SiHF₃* dissociation to SiHF₂* + F* over the Ru/Si-terminated CsCl-type RuSi(110) slab by rev-vdW-DF2 (remark: the barrier may be too low, as DFT didn't follow the whole path; it probably has a faster way to split; DFT didn't follow the whole path) => breaking Si-F bond distance at the TS 2.12 Å, ν_imag of the transition state (magnitude, slab frozen) 95 cm⁻¹, q_Bader(ads) at the TS -0.54 e, ZPE correction to Ea,fwd -0.05 eV